Calculated properties

| crystal | space group | method | formation energy [eV per atom] |
|---|---|---|---|
| CsBiSSe | R3m, No. 160 | DFT-LDA | -0.86 |
| Sr$_4$Li$_4$AsPBi$_2$ | P$\bar{6}$m2, No. 187 | GGA-PBEsol | -0.90 |